{"formula": "hydroxylated α-cristobalite SiO2(101) (single silanols, 4.9 OH/nm²)", "case": "band of the O-H stretch of OH bonded to Si (2 modes per cell) at the reacting site before the step O-H* + Ru(EtCp)(dmpd) → O-Ru(EtCp)* + Hdmpd (dmpd = 2,4-dimethylpentadienyl), cell covering 1.6 square nanometres", "xc": "r2SCAN+rVV10", "remark": "such values missed their lab check in r2SCAN+rVV10", "intensity-weighted harmonic frequency ΣI_iω_i/ΣI_i [cm^-1]": 3773, "anharmonic vibrational frequency in the Morse approximation [cm^-1]": 3582, "harmonic frequency of the deuterated isotopologue (D replacing H) [cm^-1]": 2747}
{"formula": "aqueous [Ru(OH)4(H2O)2]", "case": "octahedral, triplet", "xc": "ωB97M-V/SMD//B3LYP-D4 with no outer waters", "IAO partial charge of Ru [e]": 1.66, "average IAO charge per hydroxide ligand [e]": -0.50, "mean IAO charge of the aqua ligands [e]": 0.17, "most positive IAO partial charge among the hydrogen atoms [e]": 0.441, "unpaired spin population on the Ru atom": 1.62}
{"formula": "cubic cadmium(II) telluride (CdTe)", "sg": "No. 216", "case": "Shockley partial of 90° character, Burgers vector 1/6⟨112⟩, line along ⟨110⟩, glide plane (111), core structure: glide set, unreconstructed, dipole array with cores 22 Å apart", "xc": "r²SCAN", "remark": "not checked against measurements; the cell has little or no gap, so it may not be converged", "minimum bond angle at the Cd core [°]": 89, "θ_max at the Cd core [°]": 122}
{"formula": "Al self-diffusion along the Σ7 (321)[-111] symmetric tilt grain boundary in fcc Al", "xc": "r²SCAN", "remark": "this method missed its lab check", "vacancy migration barrier along [-111] (Al vacancy) [eV]": 0.41, "vacancy migration barrier along [1-45] (Al vacancy) [eV]": 0.41, "Al self-interstitial migration energy along [-111] [eV]": 0.73, "Al self-interstitial migration energy along [1-45] [eV]": 0.73}
{"formula": "Sc substituting for Al at the Σ5 (310)[001] symmetric tilt grain boundary in L12 Al3Sc", "case": "1.89 solute atoms per nm²", "xc": "LAK + Landauer transport", "remark": "the same calculation in r2SCAN missed its lab check on pure metals' clean boundaries; may not be converged", "solute contribution to the specific grain boundary resistance [fΩ m²]": 0.17, "resistance-area product [fΩ m²]": 1.98, "R̄ [%]": 53.3, "Landauer conductance per unit area [×10¹⁵ S/m²]": 0.2692}
{"formula": "gas-phase reaction H2O + Si(OCH3)(OSiH3)3 → Si(OH)(OSiH3)3 + CH3OH", "case": "second reactant: a molecular model of a methoxy group; surface modeled: silica", "xc": "PW6B95-D3(BJ)//ωB97X-D3(BJ)", "remark": "not checked against measurements", "enthalpy barrier at 298 K with respect to the free reactants on the singlet potential energy surface [kJ mol⁻¹]": 274.6}
{"formula": "a-Sn-Zn-O with an Sn:Zn atomic ratio of 2:1", "xc": "r²SCAN", "remark": "a learned potential made the glass; not checked against measurements", "fraction of Sn atoms with coordination number 5 [%]": 21, "fraction of Sn atoms with coordination number 6 [%]": 76, "fraction of Sn atoms with coordination number 7 [%]": 4}
{"formula": "Se(SiMe3)2 adsorbed on hydroxylated α-Al2O3(0001), with 15.3 bridging OH per nm²", "case": "undissociated, 0.73 molecules/nm²", "xc": "RPBE-D3//r2SCAN+rVV10", "remark": "not checked against measurements", "adsorbate binding energy Eb (more negative = stronger binding) [eV]": -0.99}
{"formula": "Si(100)-(2×1):H with one H on each dimer atom", "case": "etch step (*Si)2(*SiH)SiF + H2O2(g) → (*Si)2SiF(OH) + *SiH(OH) (H2O2 breaking the Si-Si dimer bond), simulation cell with a 1.18 nm² cross-section parallel to the surface", "xc": "r2SCAN+rVV10", "ΔZPE of adsorption before reaction [eV]": 0.04}
{"formula": "the reaction CH3CH2CH3* → CH3CH2CH2* + H* on Ni/Si-terminated NiSi(010) (axes b < a < c)", "xc": "harmonic transition-state theory on RPBE//rev-vdW-DF2", "log10 kb (s⁻¹ per site, unit coverages) at 300 °C": -1.4, "log10 of the reactive uptake coefficient per gas-surface collision at T = 300 °C": -17.5}
{"formula": "amorphous gallium zinc oxide with an atomic Ga:Zn ratio of 2:1", "case": "Zn atom (bonded to 4 O; 3.61 Å from the defect) at an O vacancy holding one H (charge +1; as H on metal; the missing O was bonded to 3 Ga; nearest metals Ga at 1.9 Å, Ga at 2.4 Å, Ga at 2.6 Å, Ga at 3.0 Å and Zn at 3.3 Å)", "xc": "r²SCAN", "remark": "such values missed their lab check; a learned potential made the glass; includes a lasting rearrangement of the glass", "⁶⁷Zn quadrupolar coupling constant C_Q [MHz]": -34.1, "quadrupole asymmetry parameter η": 0.70}
{"formula": "TiCpCl2 adsorbed on Al-terminated γ-TiAl(110)", "xc": "rev-vdW-DF2", "net atoms-in-molecules (AIM) charge of the adsorbate [e]": -0.75, "ΔΦ_ads at an area of 1.37 nm² per adsorbate [eV]": -0.15, "largest harmonic frequency of the adsorbed species [cm^-1]": 3166}
{"formula": "a shorted capacitor of polar (Pca21) Hf0.5Zr0.5O2 (001) between Si-ended CoSi2(001) electrodes", "case": "16 cation planes thick, ordered alloy, fluorite-type CoSi2 strained to fit the film, abrupt single-domain model, polarization counted from cubic fluorite", "xc": "RPBE on r2SCAN+rVV10 geometries", "remark": "the same calculation in r2SCAN+rVV10 missed its lab check; the electrode is strained by up to 5.1%; includes any change in the interface's bonding", "n-type SBH difference between polarization states (away from minus toward the electrode) [eV]": 0.02}
{"formula": "cubic molybdenum (Mo)", "sg": "No. 229", "case": "substrate-free layer, 0.95 nm thick, parallel to the (100) plane, 6 monolayers", "xc": "RPBE on rescaled r2SCAN geometries", "DOS at EF [states/(eV atom)]": 0.863}
{"formula": "amorphous 2:1:1 indium-gallium-zinc oxide", "case": "In atom (neighbours O at 2.06, 2.09, 2.10, 2.22 and 2.35 Å; nearest metal Ga at 3.12 Å), non-defective cell, melt-quench realization 4", "xc": "r²SCAN", "remark": "not checked against measurements; a learned potential made the glass", "initial-state In 1s binding energy relative to the average for indium in the defect-free film [eV]": 0.10}
{"formula": "aqueous half-reaction [MnCl(H2O)5]²⁺ + e⁻ ⇌ [MnCl(H2O)5]⁺", "xc": "PBE0-D3(BJ)/SMD//B3LYP-D4 with 12 explicit outer waters", "remark": "the method's mean absolute error on like measurements is 0.19 V", "E° vs SHE [V]": 1.46}